Calculated properties

Within HSE, CuMg4Al9Si9O36 [#3] is found to have a computed minimum direct band gap of 4.35 eV and a computed E_gap with SO coupling of 4.32 eV. Within HSE, KSrSmBr6 [#163] (remark: 4f levels left out) is found to have a computed minimum direct band gap of 5.59 eV. Within GW (G₀W₀@r2SCAN), chalcopyrite InGaP2 is found to have a computed minimum direct band gap of 2.01 eV, a QP renormalization factor Z_VBM of 0.77, a CBM quasiparticle weight Z of 0.78, a computed E_gap with SO coupling of 1.99 eV and a computed Eg^dir (with SOC) of 1.99 eV. In experiments on Ga0.5In0.5P (alloy, F-43m), the band gap is 1.92 eV (298 K, totally disordered alloy, near 1:1 Ga:In). In experiments on InGaP2 (phase not stated), the band gap is 1.8 eV. Within r²SCAN, Ba2TaN3 [#63] is found to have a computed minimum direct band gap of 1.75 eV and a computed E_gap with SO coupling of 1.73 eV. Within HSE, Ba3BiRh2O9 [#164] is found to have a computed minimum direct band gap of 0.80 eV. PdZr2S4 [Cm] was studied in r²SCAN, where its computed minimum direct band gap equals 0.66 eV. Sc3SeI4Cl3 [#156] was studied in HSE, where its computed minimum direct band gap equals 2.71 eV, its computed E_gap with SO coupling equals 2.43 eV and its computed Eg^dir (with SOC) equals 2.43 eV. Within HSE, C8H14N2O9 [#4] is found to have a computed minimum direct band gap of 6.26 eV and a computed E_gap with SO coupling of 6.13 eV. Na2Tl3I3Br2 [#139] was studied in HSE, where its computed minimum direct band gap equals 2.92 eV, its computed E_gap with SO coupling equals 2.56 eV and its computed Eg^dir (with SOC) equals 2.56 eV. PrMoO4 [#15] was studied in r2SCAN+U (remark: 4f levels left out), where its computed minimum direct band gap equals 1.06 eV. tetragonal dibarium magnesium disilicate was studied in HSE, where its computed minimum direct band gap equals 6.37 eV and its computed E_gap with SO coupling equals 6.27 eV. As measured, Ba2MgSi2O7 (phase not stated) has a band gap of 7.44 eV (approximate, host of Eu-doped phosphor, photoluminescence excitation). C11H10N2O2S2 [#2] was studied in HSE, where its computed minimum direct band gap equals 3.37 eV and its computed E_gap with SO coupling equals 3.26 eV. K2SnF6·H2O [Fddd] was studied in HSE, where its computed minimum direct band gap equals 6.47 eV, its computed E_gap with SO coupling equals 6.48 eV and its computed Eg^dir (with SOC) equals 6.48 eV. TlFeIrO6 [#149] was studied in HSE, where its computed minimum direct band gap equals 1.10 eV. Within HSE, RbK2CrF8 [P2/m] is found to have a computed minimum direct band gap of 3.39 eV. Within HSE, K2CaCeO4 [#10] is found to have a computed minimum direct band gap of 4.12 eV and a computed E_gap with SO coupling of 4.04 eV. Within HSE, Zn2FeTeO6 [#1] is found to have a computed minimum direct band gap of 1.30 eV and a computed E_gap with SO coupling of 1.30 eV. Within HSE, TlCoMnS3 [#11] is found to have a computed minimum direct band gap of 1.32 eV. (NH4)2PtBr6 [#225] was studied in HSE, where its computed minimum direct band gap equals 1.97 eV, its computed E_gap with SO coupling equals 1.91 eV and its computed Eg^dir (with SOC) equals 2.01 eV. Within HSE, pyrochlore bismuth pyrostannate is found to have a computed minimum direct band gap of 4.21 eV, a computed E_gap with SO coupling of 3.36 eV and a computed Eg^dir (with SOC) of 3.68 eV. In the lab, Bi2Sn2O7 (phase not stated) shows an optical gap of 2.75 eV (Tauc plot, hydrothermal powder, UV-vis diffuse reflectance). Within HSE, CuRuTeO6 [#15] is found to have a computed minimum direct band gap of 1.03 eV. Tl3NpTi2Te6 [#12] was studied in HSE, where its computed minimum direct band gap equals 0.66 eV. Within HSE, Ra2ScO3Cl [#129] is found to have a computed minimum direct band gap of 5.25 eV, a computed E_gap with SO coupling of 5.02 eV and a computed Eg^dir (with SOC) of 5.17 eV. Within HSE, PdSiTe3 [#12] is found to have a computed minimum direct band gap of 1.30 eV, a computed E_gap with SO coupling of 1.11 eV and a computed Eg^dir (with SOC) of 1.31 eV.